r2SCAN+U ΔSCF, scaled to measurement predicts that Y3ScO6 (space group Ia-3) has an estimated lowest 4f→5d absorption energy of Ce³⁺ of 2.49 eV.